Calculated properties

Sr2AuP in P21/m, at 600 K
functional: r2SCAN+rVV10
3rd-order/2nd-order force ratio in percent for thermal displacements with classical statistics: 27
100 × τ_4ph⁻¹/τ_total⁻¹ for heat-carrying modes: 14
wave-like tunneling share of κL in percent: 15